DFT results

| compound | symmetry | system | theory | remark | result |
|---|---|---|---|---|---|
| Pb5Si3 | Cm | - | PBEsol | - | average DOS within approximately ±0.2 eV of the Fermi level 0.172 states/eV per atom |
| ordered BaGe1.5Si0.5 | P-6m2 | - | PET-OMAD-S (machine-learned potential) | - | heat of formation -0.49 eV per atom |
| AgVGe | P4/nmm | - | HSE06 | - | average DOS within approximately ±0.2 eV of the Fermi level 0.441 states/eV per atom |
| NaIn3P2Te2 | P-4m2 | - | HSE06 | - | calculated minimum vertical band gap 1.279 eV |
| Ag2Ba2SeTeF2 | P4mm | (100) biaxial strain, ε = +3% | r2SCAN | without LO-TO splitting | top zone-centre optical mode 247 cm^-1 |
| BiCdSbF8 | Cm | - | HSE06+D3(BJ) | - | cell volume per atom 15.5 Å³ per atom |
| ZnMgLi2As2 | P-4m2 | - | RPA@r2SCAN | doubtful: it includes the strain energy of another functional's geometry | heat of formation -0.74 eV per atom |
| Ag2ZnCa3 | P4/mmm | - | HSE06 | without LO-TO splitting | top zone-centre optical mode 151 cm^-1 |
| AlAsO4 | I41md | - | r2SCAN | - | direction-averaged hole mass mh (harmonic mean) 1.352 m_0; total-energy difference E − E_I-4 -12.76 meV/atom |
| InKH2 | Cmcm | - | r2SCAN | doubtful: two programs disagree under PBEsol | cell volume per atom 21.7 Å³ per atom |
| YAgTe2 | P2/m | - | PBEsol | without LO-TO splitting | top zone-centre optical mode 181 cm^-1 |
| NiRhP | F-43m | - | PBEsol | - | incompressibility 230 GPa |
| Hf3ZrIn2C2 | P3m1 | - | PBEsol | - | incompressibility 137 GPa |
| ZnLiCsSe2 | I-4m2 | - | PBEsol+U | - | calculated band gap 2.09 eV |
| InLaFr2I6 | Fm-3m | - | PET-MAD-S 1.6 (machine-learned potential) | - | heat of formation -1.64 eV per atom |
| C4F12P2 | P-1 | under 0.5 GPa pressure | LDA | - | calculated minimum vertical band gap 4.026 eV |
| CdInIr2 | P4/mmm | - | PBEsol | - | incompressibility 196 GPa |
| ilmenite-type NiMnO3 | R-3 | -3% (0001) biaxial strain, out-of-plane dimension fixed | PET-OMat-S (machine-learned potential) | - | lowest zone-center optical phonon frequency (negative if imaginary) 200.7 cm^-1 |
| InZrSc2 | Pmmm | - | LDA | - | cell volume per atom 21.3 Å³ per atom |
| Cs2SeCl4Br2 | I4/mmm | - | PBEsol | - | lowest zone-center optical phonon frequency (negative if imaginary) 38.85 cm^-1; orientationally averaged electronic relative permittivity εr,∞ 3.818; static refractive index n(0) averaged over directions 1.954; birefringence Δn (ne − no) 0.111 |
| InB3AsSb3 | P3m1 | - | HSE06 | - | average DOS within approximately ±0.2 eV of the Fermi level 0.194 states/eV per atom |
| Rb2Li2TeSe | Imma | +1% uniaxial strain along [001] | r2SCAN | without LO-TO splitting | top zone-centre optical mode 338 cm^-1 |
| NbWSiGe | Pmm2 | - | r2SCAN | - | average DOS within approximately ±0.2 eV of the Fermi level 0.525 states/eV per atom |
| Ti4Y4Si3Ge | I4mm | - | PET-OMat-S (machine-learned potential) | - | cell volume per atom 20.7 Å³ per atom |